First-principles data

monoclinic HfO2(001) hydroxylated to 7.6 bridged OH groups/nm², C atom (bonded to 3 H and C; 4.4 Å above the adsorbate-free surface's top heavy atom) of intact adsorbed acetylacetone (enol), 0.95 nm⁻² coverage | r2SCAN ΔSCF on r2SCAN+rVV10 geometries (remark: its lab check passed, but had no case like this; at best metastable, as a reacted form is lower) | C 1s binding energy (referenced to the vacuum level of the adsorbate-free surface, calibrated to one measured line): 290.94 eV
dried amorphous SiO2 surface with strained, exposed Si and a free OH density of 1.4 nm⁻², C atom (bonded to 2 H, C and Al; one of 3 alike) of intact adsorbed AlEt3, 0.69 nm⁻² coverage | PBEsol ΔSCF on r2SCAN+rVV10 geometries (remark: its lab check passed, but had no case like this; one small patch, and a learned potential made the glass; the surface is metastable, as it has a lower form; at best metastable, as a reacted form is lower) | C 1s binding energy (referenced to the vacuum level of the adsorbate-free surface, calibrated to one measured line): 288.31 eV
bare anatase-phase TiO2 (101) substrate, C atom (bonded to H and 2 C; one of 4 alike) of intact adsorbed benzotriazole, 0.86 nm⁻² coverage | r2SCAN ΔSCF on r2SCAN+rVV10 geometries (remark: its lab check passed, but had no case like this) | C 1s binding energy (referenced to the vacuum level of the adsorbate-free surface, calibrated to one measured line): 290.45 eV
amorphous Ta2O5 with 4.7 OH per nm², C atom (in C6H18N3Ta; bonded to 3 H and N; one of 6 alike) of the adsorbed product of the step O-H* + O-Ta(NMe2)4* → (O)2Ta(NMe2)3* + HNMe2 (earlier: Ta(NMe2)5 binds at O-H and loses NMe2 as HNMe2), coverage 0.79 per nm² | HSE06 ΔSCF on r2SCAN+rVV10 geometries (remark: its lab check passed, but had no case like this; one small patch, and a learned potential made the glass; the surface is metastable, as it has a lower form; the product may have lower forms) | C 1s binding energy (referenced to the vacuum level of the adsorbate-free surface, calibrated to one measured line): 290.67 eV
F-terminated amorphous Al2O3 (7.2 F nm⁻²), C atom (bonded to 3 H and Si; C-Si 1.85 Å) of intact adsorbed SiMe2(NMe2)2, 0.90 nm⁻² coverage | r2SCAN ΔSCF on r2SCAN+rVV10 geometries (remark: its lab check passed, but had no case like this; one small patch, and a learned potential made the glass; the surface is metastable, as it has a lower form) | C 1s binding energy (referenced to the vacuum level of the adsorbate-free surface, calibrated to one measured line): 291.20 eV
clean TiN(100) surface, C atom (bonded to 3 H and N) of intact adsorbed HNEtMe, 0.86 nm⁻² coverage | r2SCAN ΔSCF on r2SCAN+rVV10 geometries (remark: its lab check passed, but had no case like this; the hole is probably overscreened in this small cell) | EB(C 1s) (EF = 0, calibrated to one experimental line): 287.15 eV
β-Si3N4(10-10) (4.5 NH2/nm², 4.5 NH/nm²), C atom (bonded to 3 H and In; C-In 2.19 Å) of intact adsorbed InMe3, 0.76 nm⁻² coverage | PBEsol ΔSCF on r2SCAN+rVV10 geometries (remark: its lab check passed, but had no case like this) | C 1s binding energy (referenced to the vacuum level of the adsorbate-free surface, calibrated to one measured line): 287.62 eV
hydroxylated monoclinic ZrO2(-111), with 4.5 bridging OH per nm², C atom (bonded to 3 H and O; one of 4 alike) of intact adsorbed Hf(OMe)4, coverage 0.75 per nm² | PBEsol ΔSCF on r2SCAN+rVV10 geometries (remark: its lab check passed, but had no case like this; a bond of the surface opens) | C 1s binding energy (referenced to the vacuum level of the adsorbate-free surface, calibrated to one measured line): 291.24 eV